With PBE, we obtain for the (100) surface of theta-Al2O3 (C2/m) (11.6 Å film) an average nearest-neighbour interatomic distance of 1.798 angstrom, a distance between the top and bottom atomic planes of the slab of 9.694 angstrom and a smallest interatomic separation of 1.760 angstrom.
Calculations on InGa₂AlAsN₃ (No. 8) with LDA (remark: doubtful: it includes the strain energy of another functional's geometry) yield a formation enthalpy of -0.44 eV/atom.
With r2SCAN, we obtain for defect chalcopyrite CdAl₂Se₄ an ε_s of 8.4.
Calculations on Hf₂ZrSe₃Te₃ (No. 8) with PBE+D3(BJ) yield a volume per atom of 26.6 A^3/atom.
With HSE06@PBE, we obtain for zinc-blende AlP (No. 216) a calculated band-gap energy of 2.33 eV. Experimentally, it has a band gap of 2.45 eV (zincblende, 298 K, indirect).
With PBE0@PBE, we obtain for InSe (No. 160) a calculated band-gap energy of 1.48 eV. In the lab, it shows a band gap of 1.25 eV (γ, single crystal, 298 K, PL peak energy, exfoliated multilayer flake about 20 nm thick, photoluminescence).
With PBE, we obtain for the (001) surface of BaSiN2 (Cmce) (3.8 Å film) an ionization potential of 2.59 eV.
With PBEsol, we obtain for the neutral Ga vacancy (site 1 of 3) in Ga₃Al₂As₄Sb (No. 160) (30 atoms per supercell, pure elements as reference) a formation enthalpy of 1.59 eV.
With PBE+D3(BJ), we obtain for an O substitutional on N in AlN (dopant: O, 4.17%) a calculated largest gap near E_F of 4.105 eV and a calculated electronic gap between occupied and empty levels of 0.000 eV. Experimentally, undoped AlN (wurtzite, P63mc) has a band gap of 6.1 eV (0 K).
Calculations on a (0001)-oriented Co₂AlSi₂ surface (No. 164) (film thickness 9.3 Å) with PBE yield an electron work function of 4.84 eV.
With PBEsol, we obtain for Cs₄HfZrIBr₁₁ (No. 8) a direction-averaged hole mass m_h (harmonic mean) of 1.024 mₑ and an alloy formation enthalpy from the R3̄m parent compounds Cs₄HfZrI₁₂ and Cs₄HfZrBr₁₂ of 2.778 meV atom⁻¹.
With PET-OMat-S (machine-learned potential), we obtain for the (11-20) surface of RuCo3Ni2 (P3m1) (6.3 Å film) a specific surface energy of 2.47 J/m².
Calculations on a (100)-oriented epsilon-Ag₃Sn surface (No. 59) (film thickness 4.9 Å) with PBE yield an electron work function of 4.33 eV.
Calculations on the neutral Hf vacancy in HfGeO₄ (No. 65) (periodic cell with 24 atoms) with PBE (remark: doubtful: the moment doesn't fit the electron count, so bands are partly filled on this k-mesh) yield a total magnetic moment per cell of 3.626 μB and a highest spin magnetic moment among all atomic sites of 0.681 μB.
Calculations on CeNi₂GaAs (No. 107) with PBE (remark: doubtful) yield a density of electronic states g(E) within roughly 0.2 eV on either side of the Fermi level of 1.324 states/eV per atom.
Calculations on the neutral C vacancy in Nb₃CN₂ (No. 155) (24 atoms per supercell, pure elements as reference) with PET-OMat-S (machine-learned potential) yield a formation enthalpy of 1.98 eV.